{"compound": "MnCaSrSeO₆", "space_group": "I-4, No. 82", "method": "PBEsol+DMFT", "remark": "not the ground state", "largest long-lived d-shell local moment in the paramagnetic state [μB]": 3.136, "largest instantaneous d-shell magnetic moment [μB]": 3.334}
{"compound": "Hf2Mo", "space_group": "Cmcm", "method": "vdW-DF3-opt2", "electronic density of states near the Fermi level (within about 0.2 eV) [states/eV per atom]": 1.115}
{"compound": "V3HfCN3", "space_group": "I4mm", "system": "on the lattice of Ti3HfCN3", "method": "HSE06", "calculated Eg [eV]": 0.00}
{"compound": "Al₅BN₆", "space_group": "P31m, No. 157", "method": "r²SCAN", "calculated lowest direct bandgap [eV]": 5.273}
{"compound": "La3Tl3S3Te2Se", "space_group": "Cm", "method": "r²SCAN", "conduction-band effective mass [m0]": 0.96}
{"compound": "SnPbSSe", "space_group": "R3m, No. 160", "method": "r²SCAN", "lattice parameter a [Å]": 4.241, "c [Å]": 20.78, "density [g/cm³]": 6.724, "mean nearest-neighbor separation [Å]": 2.964, "min. Pb–1NN distance [Å]": 2.995, "longest center-to-vertex distance in the Pb coordination polyhedron [Å]": 3.071}
{"compound": "Ba₄SbTe₂Cl", "space_group": "I4/mmm, No. 139", "method": "PET-MAD-S 1.6 (machine-learned potential)", "bulk modulus [GPa]": 28}
{"compound": "CuTi", "space_group": "Cmmm, No. 65", "method": "HISS", "calculated Eg [eV]": 0.00}
{"compound": "La4S2TeSeH4", "space_group": "C2/m", "system": "+1.5% biaxial strain in the (010) plane, other dimensions held", "method": "HSE06", "calculated Eg [eV]": 2.80}
{"compound": "RbK4AuP2", "space_group": "R-3m", "method": "GGA-PBEsol", "wavenumber of the lowest-lying optical phonon at the Brillouin zone centre (negative if imaginary) [1/cm]": 43.87}
{"compound": "InScAg₂S₄", "space_group": "I-4, No. 82", "system": "[001], [100] shear strain component = +1.2%", "method": "r²SCAN", "wavenumber of the lowest-lying optical phonon at the Brillouin zone centre (negative if imaginary) [1/cm]": 31.80, "average electronic part of the relative permittivity": 6.001, "n_avg (long-wavelength limit, mean over directions)": 2.450}
{"compound": "Al₃NiTa₂", "space_group": "P6₃/mmc, No. 194", "method": "EAM (force field)", "remark": "doubtful: it relaxed to a cell whose proportions differ from the given one's by over 8%", "wavenumber of the lowest-lying optical phonon at the Brillouin zone centre (negative if imaginary) [1/cm]": -63.64}
{"compound": "MgCdS2", "space_group": "P3m1", "system": "-2% uniaxial strain along [1-100]", "method": "BEEF-vdW", "calculated Eg [eV]": 1.95}
{"compound": "SnAgCsCl₆", "space_group": "P312, No. 149", "system": "[11-20], [1-100] shear strain component = +2.25%", "method": "HSE06", "calculated Eg [eV]": 3.32}
{"compound": "GaZn₂Cu", "space_group": "P4/mmm, No. 123", "method": "r²SCAN+SOC", "remark": "doubtful", "avg. Fermi velocity vF [10⁵ m/s]": 9.661}
{"compound": "Cu2Ga2Sn", "space_group": "P-3m1", "method": "r²SCAN+rVV10", "electronic density of states near the Fermi level (within about 0.2 eV) [states/eV per atom]": 0.326}